Computed values

## SiGe [C2/c], (001) surface, 9.6 Å film, hydrogen-capped
PBEsol results
CBM depth below vacuum: 4.0 eV

## W$_{2}$MoS$_{6}$ [Cm], 2D sheet, 3 layers thick
rVV10 results
remark: doubtful
CBM depth below vacuum: 4.4 eV

## ferroelectric NaNO$_{2}$, (110) surface, film thickness 15.2 Å
PBEsol results
CBM depth below vacuum: 3.3 eV

## Pb4S2SeTe [R3m], (11-20) surface, 8.8 Å film
PBE results
CBM depth below vacuum: 3.5 eV